{"formula": "hexagonal TaSe2", "sg": "No. 194", "case": "ultrathin sheet, number of layers: 1", "xc": "PBE+D3(BJ)", "cleaving energy [J m-2]": 0.55}
{"formula": "monoclinic InGa2AlSb3As", "sg": "No. 8", "xc": "GGA-PBE", "remark": "doubtful", "Debye temperature (elastic) [K]": 242.2}